CsAuTeSe2 (No. 15), (001) surface plane, thickness t = 10.9 Å
functional: DFT-PBEsol
valence band maximum below the vacuum level: 4.86 eV

barium chromate(VI) (No. 62), (100) surface plane, thickness t = 4.5 Å
functional: DFT-PBEsol
valence band maximum below the vacuum level: 6.76 eV

Ba2SeH2 (No. 164), (10-11) surface plane, thickness t = 17.3 Å
functional: DFT (LDA)
valence band maximum below the vacuum level: 3.18 eV

CaZrV2O8 (I-4m2), (100) surface, 7.0 Å film
functional: LDA+U
valence band maximum below the vacuum level: 7.57 eV

chromium(III) oxide chloride, substitutional N impurity at the O site (N_{O}) in a sheet, N doping level: 12.5%
functional: DFT-HSE06
valence band maximum below the vacuum level: 7.68 eV

ZrSe2Br2 (P-1), sheet, 1 layer
functional: HSE06+D3
valence band maximum below the vacuum level: 6.46 eV

CdSnSb2 (No. 122), (110) surface plane, thickness t = 4.6 Å
functional: DFT-PBEsol
valence band maximum below the vacuum level: 4.96 eV

Ge2Si7C (No. 160), (11-20) surface plane, thickness t = 3.7 Å
functional: DFT-r2SCAN
valence band maximum below the vacuum level: 4.92 eV

Th2Al2C3 (No. 58), (010) surface plane, thickness t = 5.8 Å
functional: DFT-r2SCAN
valence band maximum below the vacuum level: 3.24 eV

Tl4InBr5 (No. 87), (110) surface plane, thickness t = 22.0 Å
functional: DFT-PBEsol
valence band maximum below the vacuum level: 4.82 eV

BaN3Cl (No. 11), (010) surface plane, thickness t = 8.9 Å
functional: DFT-PBEsol
valence band maximum below the vacuum level: 5.70 eV

In5P2AsSb2 (No. 44), (100) surface plane, thickness t = 6.5 Å
functional: DFT-HSE06
valence band maximum below the vacuum level: 5.28 eV

InAl3P3Sb (No. 160), (11-20) surface plane, thickness t = 8.1 Å
functional: DFT-PBEsol
valence band maximum below the vacuum level: 5.21 eV

Cs2TiBr5I (No. 107), (100) surface plane, thickness t = 3.8 Å
functional: DFT (LDA)
valence band maximum below the vacuum level: 6.11 eV

ordered Hg0.5Zn0.5Te (No. 31), (100) surface plane, thickness t = 8.9 Å
functional: mBEEF
valence band maximum below the vacuum level: 5.44 eV

ordered Sr0.5Ca1.5Ge (No. 26), (110) surface plane, thickness t = 12.8 Å
functional: DFT-PBEsol
valence band maximum below the vacuum level: 2.46 eV

NbTeSeI2 (C2/m), sheet, 2 layers
functional: rev-vdW-DF2
valence band maximum below the vacuum level: 4.93 eV

calcium pyroniobate (No. 12), (110) surface plane, thickness t = 5.5 Å
functional: sX-LDA
valence band maximum below the vacuum level: 8.20 eV

Fr4OCl2 (I4/mmm), (100) surface, 8.7 Å film
functional: r²SCAN+D4
valence band maximum below the vacuum level: 1.85 eV

Bi2Se2Te (No. 71), (100) surface plane, thickness t = 8.5 Å
functional: HSE12s
valence band maximum below the vacuum level: 5.65 eV

YWN3 (Pmc21), (010) surface, 11.8 Å film
functional: TASK
valence band maximum below the vacuum level: 4.93 eV

Ba2YO3F (No. 129), (100) surface plane, thickness t = 8.7 Å
functional: TM
valence band maximum below the vacuum level: 3.71 eV

AgMnSe2 (No. 160), (11-20) surface plane, thickness t = 7.3 Å
functional: DFT-PBEsol
remark: not the ground state
valence band maximum below the vacuum level: 4.90 eV

HfSiC2 (No. 26), (010) surface plane, thickness t = 18.6 Å
functional: OFR2
valence band maximum below the vacuum level: 3.65 eV

Ba2CaIn2Sb4 (No. 12), (010) surface plane, thickness t = 5.1 Å
functional: DFT-HSE06
remark: doubtful: this k-mesh is coarse for a metal
valence band maximum below the vacuum level: 3.58 eV

SrCaZnAs2 (No. 36), (010) surface plane, thickness t = 8.2 Å
functional: DFT-PBEsol
valence band maximum below the vacuum level: 2.57 eV

ordered Ba0.5Sr0.5Te (No. 160), (11-20) surface plane, thickness t = 11.7 Å
functional: TM
valence band maximum below the vacuum level: 4.15 eV

cobalt phosphosulphide (No. 14), (001) surface plane, thickness t = 13.3 Å
functional: DFT-HSE06
valence band maximum below the vacuum level: 5.74 eV

ordered PbSe0.5Te0.5 (No. 12), (010) surface plane, thickness t = 17.8 Å
functional: DFT-r2SCAN
valence band maximum below the vacuum level: 4.89 eV

antimony monophosphide (No. 160), two-dimensional structure, 2 monolayers
functional: TASK
remark: doubtful
valence band maximum below the vacuum level: 3.11 eV

YAgS2 (No. 10), (100) surface plane, thickness t = 6.5 Å
functional: HISS
valence band maximum below the vacuum level: 5.81 eV

gallium orthotantalate (No. 12), (001) surface plane, thickness t = 19.1 Å
functional: DFT-r2SCAN
valence band maximum below the vacuum level: 7.21 eV